Computed values

Crystal	Case	Functional	Remark	Initial-state ΔBE(O 1s) vs. the O mean in the defect-free film [eV]
amorphous InGaZnO4 (cooled at 3 K/ps)	O atom (neighbours Zn at 1.97 Å (which has 4 O), Zn at 2.13 Å (5 O), In at 2.18 Å (6 O), In at 2.21 Å (5 O)), defect-free, quenched sample 8	r2SCAN	not checked against measurements; a learned potential made the glass	0.37